Calculated properties

reaction Ru(C2H5)Cp(CO)2* → Ru(C2H5)(CO)2* + (Cp)* on Ru(10-15) precovered with 11.8 H per nm², 1.69 nm² cell; RPBE//rev-vdW-DF2 (remark: the barrier may be too high, as the path starts above the reactants' lowest state; DFT didn't follow the whole path; the reactant is unbound in this method, so this means little); activation barrier relative to the adsorbed reactant 1.20 eV
the reaction CH2CH* → CH2C* + H* on Rh(100); optB88-vdW//rev-vdW-DF2 (remark: the same calculation in rev-vdW-DF2 missed its lab check); activation barrier relative to the adsorbed reactant 0.48 eV